At the DFT (r2SCAN) level, the Ge_Si–V_C pair in 4H-CSi in P6₃mc (minimum-energy configuration at every charge state) (remark: not checked against measurements) shows an ε(+/0) − Ev of 1.43 eV, a shift per unit pressure of the (+1/0) defect level measured from the valence band edge, ET − EV of -4 meV/GPa and a pressure coefficient of EC − ε(+1/0) of 6 meV/GPa.
At the DFT (r2SCAN) level, an O atom (bonded to 1 In and 2 Ga; 2.90 Å from the defect) at interstitial H (charge +1; as a hydroxyl; nearest metals Ga at 2.3 Å, Ga at 2.4 Å, In at 2.5 Å, Ga at 3.0 Å and In at 3.0 Å) in a-InGaO (In:Ga = 1:2) (remark: such values missed their lab check; a learned potential made the glass; the sign means little, as η is near 1) shows a ¹⁷O NMR quadrupolar coupling parameter C_Q of -2.33 MHz and an asymmetry parameter η of the electric field gradient tensor of 0.98.
At the r2SCAN+rVV10 level, the band of the Si-O stretch of OH bonded to Hf and Si (one mode per cell) at the reacting site before the step O-HfI3* + H2O → O-HfI2(OH)* + HI (earlier: HfI4 binds at O-H and loses I as HI) on Q³ α-cristobalite SiO₂(101) surface (4.9 SiOH nm⁻²) (1.6 nm² supercell) (remark: not checked against measurements; less sure, as it couples to atoms that were held) shows a per-cell infrared absorption intensity for light polarized normal to the surface of 43 km/mol.
At the RPBE on rescaled r2SCAN geometries level, a free-standing [0001] nanowire (d = 0.87 nm) of Si₂Ta in P6₂22 (27-atom Ta₉Si₁₈ repeat unit) (remark: partly reconstructed from the ideal cut) shows a DOS at EF of 0.484 states/(eV atom).